With r²SCAN, we obtain for Hf2Sc3Si4(100) [P4_12_12] (outermost layer Si, subsurface half a plane of Sc2Hf2 and ScHfSi) a γ_surf of 1.8 J/m².

Calculations on TaMnS4 [C2/m] with r2SCAN+rVV10 yield a Mn atomic magnetic moment μ(Mn) of 3.53 μB and a Ta atomic magnetic moment μ(Ta) of 0.14 μB.

With r²SCAN, we obtain for D019 Rh3Mo(0001) (outermost layer Rh3Mo, subsurface Rh3Mo) a γ_surf of 2.5 J/m².

Calculations on a missing O atom in Zr3GeO8 [I-42m] (Wyckoff site 8i, x = 0.21, y = 0.21, z = 0.41) with r2SCAN with HSE06 band edges (remark: further charges may be stable) yield a 0–0 transition energy for electron capture starting from charge state +1 of 3.22 eV, an E_rel (e⁻ capture at q = +1) of 1.22 eV, a mean phonon energy of the q → q − 1 electron-capture transition with q = +1 of 54 meV, a lower bound on the HR factor for electron capture at charge +1 of 22.8, a classical nonradiative multiphonon (NMP) barrier for electron capture in charge state +1 of 0.82 eV and a luminescence band maximum for radiative capture of an electron by the defect with charge +1 of 2.00 eV.

Calculations on CrZnN2(010) [Pna2_1] (outermost layer CrZnN2, subsurface CrZnN2 and N) with r²SCAN yield a γ_surf of 1.6 J/m².

With r²SCAN, we obtain for the (010) surface of HfGe2 [Cmcm] (ending in Ge over Hf) an outward relaxation of surface Ge atoms relative to the slab center of -0.09 Å.

Calculations on interstitial H next to interstitial H in HfSiO4 [I41/amd] with HSE06 yield a metastable ε(1-/2-) − Ev of 3.80 eV and a metastable Ec − ε(1-/2-) of 3.44 eV.

Calculations on an O-on-F antisite in MoErO4F [P2_1/c] with r2SCAN with HSE06 band edges yield a 0–0 transition energy for electron capture starting from charge state 0 of 3.02 eV, an E_rel (e⁻ capture at q = 0) of 1.58 eV, a mean phonon energy of the q → q − 1 electron-capture transition with q = 0 of 54 meV, a lower bound on the HR factor for electron capture at charge 0 of 29.2, a classical nonradiative multiphonon (NMP) barrier for electron capture in charge state 0 of 0.33 eV and a luminescence band maximum for radiative capture of an electron by the defect with charge 0 of 1.44 eV.

Calculations on a dilute Sn solute in MoTe2 [P21/m] with r2SCAN+rVV10 (remark: it replaces Te; with a chemical potential of -0.29 eV for the replaced atom) yield a dissolution energy from the elemental solute of 0.54 eV.

Calculations on C8H12MgN2O8(010) [P2_1/c] (outermost layer O (out of CO), subsurface O, half a plane of H, C (out of CO), 2 C, 2 H, CH3ON, MgO2, CH3ON, 2 H, 2 C, CO, O, 2 H, O, CO and 2 C) with r2SCAN+rVV10 yield a γ_surf of 0.6 J/m².

With HSE06, we obtain for C on O's site next to interstitial Na in α-quartz SiO2 [P3221] (remark: C_O–Na_i(+3) may not be converged; C_O–Na_i(+2) may not be converged; the host may rearrange around C_O–Na_i(+3)) an ε(3+/2+) − Ev of 0.90 eV and an Ec − ε(3+/2+) of 6.89 eV.

Calculations on the (101) surface of Ca2MnAlO5 [Ima2] (ending in Ca over O) with r²SCAN yield a vacuum work function of 2.4 eV.